DFT results

compound & case & theory & remark & oxygen K-edge XAS onset (0.25 Mb cross-section threshold) [eV] & absorption-weighted mean photon energy ⟨E⟩ at the O K edge from 528 to 548 eV [eV] & O K-edge XAS peak position (1st of 5 peaks) [eV] & O K-edge XAS peak position (peak 2 of 5) [eV] & E$_{peak}$ (O K-edge absorption, peak 3 of 5) [eV] & O K-edge XANES peak energy (peak 4 of 5) [eV] \\
\hline
amorphous InGaZnO$_4$ & O atom (neighbours Ga at 1.85 Å (which has 4 O), In at 2.19 Å (6 O), In at 2.23 Å (6 O), In at 2.63 Å (6 O); 3.93 Å from the defect) at an O vacancy (charge +2; the missing O was bonded to 2 Ga and 1 Zn; nearest metals Ga at 2.3 Å, Zn at 2.4 Å, Ga at 2.4 Å, Ga at 3.1 Å and In at 3.5 Å), 1 eV smearing, energy calibration from the experimental ZnO peak position & r2SCAN with half a core hole & such values missed their lab check; a learned potential made the glass & 531.89 & 538.53 & 533.7 & 536.1 & 539.0 & 541.0 \\